Simulation summary

Calculations on RaFeO3 in R-3m with r2SCAN+U (remark: the magnetic order is undecided) yield a highest magnetic moment on any atom of 3.71 μB, a magnetization of 0.33 T, an absolute DOS spin polarization at EF of 100 % and a min(E_non-FM) − EFM of -33 meV per magnetic atom.